lanthanum hexaboride in Pm-3m, (110) surface plane, film 5.9 angstroms in thickness; PET-MAD-S 1.6 (machine-learned potential); surface energy 2.80 J/m^2
ordered Ge₀.₅Si₀.₅O₂ in C2, (100) surface plane, film 4.2 angstroms in thickness; SevenNet-0+D3(BJ) (machine-learned potential); surface energy 0.58 J/m^2
face-centered cubic palladium, (111) surface plane, film 8.9 angstroms in thickness; DFT (PBEsol); surface energy 1.68 J/m^2; vs observed: Pd (fcc, Fm-3m): mean surface energy = 2.1 J/m²
dicobalt carbide in Pnnm, (100) surface plane, film 6.5 angstroms in thickness; PET-OMat-S (machine-learned potential); surface energy 2.25 J/m^2